Computed values

| crystal | symmetry | theory | average volume per atom [Å³ per atom] |
|---|---|---|---|
| triclinic Zn2CrTa2O8 | P-1 | r²SCAN+U | 11.5 |
| W2SiS6 | P-3m1 | r²SCAN+rVV10 | 18.1 |
| orthorhombic Cs2Pt3Se4 | Fmmm | r²SCAN+rVV10 | 28.5 |
| tetragonal NaPd3Hg5 | P4/nmm | DFT-r2SCAN | 20.2 |
| tetragonal Ca2YC6 | I4/mmm | DFT-PBEsol | 14.4 |
| rhombohedral Y3Zn2Al2Si4P | R3m | DFT-r2SCAN | 20.3 |
| LiScS2 | R-3m | DFT-r2SCAN | 17.9 |
| orthorhombic KNiF5 | P2_12_12_1 | DFT-r2SCAN | 13.5 |